Simulation summary

Within r2SCAN meta-GGA, the (0 1 0) face of KDy(SO4)2·H2O [P21/c, monoclinic] (outermost layer OH, subsurface OH and O, from the bulk band edges) (remark: 4f levels left out) is found to have an electron affinity of 1.49 eV.
The (1 0 2) face of ordered Ba0.75Sr0.25F2 [I4/mmm, tetragonal] (outermost layer Ba3SrF8, subsurface Ba3SrF8, from the bulk band edges) was studied in HSE06 hybrid DFT, where its electron affinity equals -0.49 eV.
The (0 1 1) face of open-framework silicon (Si24) (outermost layer Si, subsurface Si and Si, from the bulk band edges) was studied in HSE06 hybrid DFT, where its electron affinity equals 3.91 eV. In experiments on Si (cubic, Fd-3m), the electron affinity is 4.05 eV.
Within HSE06 hybrid DFT, the (1 0 0) face of CoCr2Se4 [C2/m, monoclinic] (outermost layer Cr, subsurface Se, from the bulk band edges) is found to have an electron affinity of 5.62 eV.
The (001) surface of CoSbS [Pbca] (ending in S over Co, from the bulk band edges) was studied in r2SCAN meta-GGA, where its electron affinity equals 4.70 eV.
The (0 1 1) face of BaLaAgS3 [Cmcm, orthorhombic] (outermost layer Ag, subsurface S, from the bulk band edges) was studied in HSE06 hybrid DFT, where its electron affinity equals 3.42 eV.
Within r2SCAN meta-GGA, the (0 0 1) face of Ba2Si5N8 [Pmn21, orthorhombic] (outermost layer Si, subsurface Ba, from the bulk band edges) is found to have an electron affinity of 0.19 eV.
Within HSE06 hybrid DFT, the (101) surface of La3FeO7 [Cmcm] (ending in half a plane of O over O and O, from the bulk band edges) is found to have an electron affinity of 5.57 eV.